Simulation summary

## TlGeSbBr6 (P312), (11-20) facet, slab thickness = 10.7 Å
HSE06 hybrid DFT results
EA: 3.75 eV

## Y2PtTe, thin film exposing the (11-20) face, film thickness ~10 Å, plane indexed on the ordered lattice, Pd replacing the outermost Pt atoms
r2SCAN meta-GGA results
average DOS within approximately ±0.2 eV of the Fermi level: 0.545 states/eV per atom

## Ni3AsS (Pmc2_1), (110) facet, slab thickness = 9.5 Å
r2SCAN meta-GGA results
surface energy γ: 0.97 J/m^2

## Nb4AlC2P (P-6m2), neutral Al on the Nb site (AlNb) (site 1 of 2), supercell size: 32 atoms, reference: pure elements
GGA-PBEsol results
formation energy: 2.44 eV

## Mn5Ga6 (Immm), (001) facet, slab thickness = 17.7 Å
HSE06 hybrid DFT results
calculated electronic band gap: 0.00 eV

## Mo4InGeC2 (P-6m2), N-on-C substitution (NC), site fraction 1/8
GGA-PBEsol results
average DOS within approximately ±0.4 eV of the Fermi level: 0.594 states/eV per atom

## LaFe2PN (Cmcm), (100) facet, slab thickness = 7.5 Å
SOGGA results
remark: doubtful: it includes the strain energy of another functional's geometry
surface energy γ: 2.05 J/m^2

## zinc oxide (ZnO) (Pnma), (001) facet, slab thickness = 5.2 Å
GGA-PBEsol results
EA: 3.94 eV
measured: ZnO (P63mc): electron affinity = 4.17 eV

## ZnPbTi4N2 (P-6m2), neutral vacancy on the Ti sublattice (VTi) (site 1 of 2), simulation box of 32 atoms
r2SCAN meta-GGA results
average DOS within approximately ±0.4 eV of the Fermi level: 0.568 states/eV per atom

## Hg2AsCl2 (C2/m), neutral vacancy on the Cl sublattice (VCl) (site 2 of 3), supercell size: 40 atoms, reference: pure elements
r2SCAN meta-GGA results
remark: doubtful: a label or description may not fit the structure that was computed
formation energy: 1.88 eV

## YB (Cmcm), (100) surface, 5.3 Å film
r2SCAN meta-GGA results
average nearest-neighbor distance ⟨d_NN⟩: 2.119 Å
slab thickness d between the centres of the outermost atoms: 3.494 Å
shortest nearest-neighbor distance: 1.636 Å

## Al6PAs2Sb3 (Cm)
GGA-PBEsol results
formation energy from the elements: -0.26 eV per atom

## AlBiS2 (R-3m), (11-20) facet, slab thickness = 10.5 Å
HSE06 hybrid DFT results
EA: 4.50 eV

## Hf6CN5 (R-3), neutral C on the N site (CN) (site 2 of 3), supercell size: 48 atoms, reference: pure elements
HSE06 hybrid DFT results
remark: doubtful: it includes the strain energy of another functional's geometry
formation energy: 1.86 eV

## Li2In2SiS6 (Cc), neutral vacancy on the S sublattice (VS) (site 6 of 6), supercell size: 44 atoms, reference: pure elements
MS-PBEl results
remark: doubtful: it includes the strain energy of another functional's geometry
formation energy: 2.09 eV

## ZrPt2S6 (C2/m), nanosheet, 2L
HSE06+D3 results
remark: doubtful: the cells may differ in a second way, such as a distortion that only some of them made, so their differences needn't come from the stated change
calculated lowest direct bandgap: 2.188 eV

## ordered Hf0.5Ti1.5CAs (P3m1), Ta-on-Ti substitution (TaTi) (site 1 of 3), site fraction 1/12
r2SCAN meta-GGA results
substitutional energy: 0.34 eV

## Mg2PtSn (P4/mmm)
vdW-DF2 results
calculated electronic band gap: 0.00 eV

## HgC4N2H4Br2 (C2/m), (100) surface, 6.0 Å film
HSE12s results
ionisation energy: 6.52 eV

## Ti2GaC MAX phase (P63/mmc), Pt substituting for Ga, 1 in 8
r2SCAN+rVV10 results
average DOS within approximately ±0.4 eV of the Fermi level: 0.452 states/eV per atom

## zinc selenide (ZnSe)
evGW@r2SCAN results
calculated largest energy gap near the Fermi level: 2.675 eV
calculated occupied-unoccupied gap: 2.675 eV
measured: band gap = 2.58 eV (298 K)

## Ti5As2S (Pbam), P-on-S substitution (PS), site fraction 1/4
r2SCAN meta-GGA results
average DOS within approximately ±0.4 eV of the Fermi level: 0.671 states/eV per atom

## ZnHfN2 (R-3m), (11-20) facet, slab thickness = 6.6 Å
HSE06 hybrid DFT results
ionisation energy: 5.02 eV

## ThCo, (001) film, about 8 Å thick
GGA-PBEsol results
calculated electronic band gap: 0.00 eV

## ordered PbZr0.5Ti0.5O3 (Pmm2), F-on-O substitution (FO) (next to 2 Ti), F doping level: 16.7%
SCAN results
net magnetic moment of the simulation cell (spin only): 0.968 μ_B
largest on-site spin moment: 0.750 μ_B

## Sr2MnO3Cl (P4/nmm), (100) facet, slab thickness = 9.6 Å
HSE06 hybrid DFT results
magnetic moment per atom: 0.57 μ_B/atom

## In2AlP3 (Cmc2_1), (010) facet, slab thickness = 10.5 Å
vdW-DF3-opt1 results
ionisation energy: 5.23 eV

## MgRh2Si (Fm-3m), neutral Mg vacancy, 32-atom cell
HSE06 hybrid DFT results
average DOS within approximately ±0.4 eV of the Fermi level: 0.147 states/eV per atom

## cobalt(II) selenide (CoSe), nanosheet
DFT-LDA results
calculated occupied-unoccupied gap: 0.000 eV

## NbSe2Cl2 (P-1), nanosheet, 2L
HSE06+D3 results
average nearest-neighbor distance ⟨d_NN⟩: 2.457 Å
thickness excluding van der Waals radii: 11.05 Å
mean interlayer distance: 6.714 Å

## cadmium iodide (CdI2), S-on-I substitution (SI) in a sheet, site fraction 1/24
r2SCAN meta-GGA results
ionisation energy: 6.67 eV

## Sr2ScSbO6 (P2_1/c), (010) facet, slab thickness = 8.5 Å
GGA-PBEsol results
EA: 3.88 eV